* BiGaO3 in Pcca, +2.4% uniaxial strain along [001], other dimensions held: DFT (PBEsol) strain-induced change in total energy 2.430 meV atom⁻¹, σ_uniaxial (tensile > 0) 2.298 GPa
* M'-TaLuO4 in P2/c, no. 13, -1.2% biaxial strain in the (100) plane: DFT (PBEsol) strain-induced change in total energy 2.991 meV atom⁻¹, mean biaxial stress (tension positive) -3.477 GPa
* In4BiSb3 in P-43m, +0.8% uniaxial strain along [001]: optB88-vdW strain-induced change in total energy 0.169 meV atom⁻¹, σ_uniaxial (tensile > 0) 0.205 GPa
* BiTaLi2O6 in R3, no. 146, +1.5% biaxial strain in the (0001) plane: MS1 strain-induced change in total energy 2.901 meV atom⁻¹, mean biaxial stress (tension positive) 3.220 GPa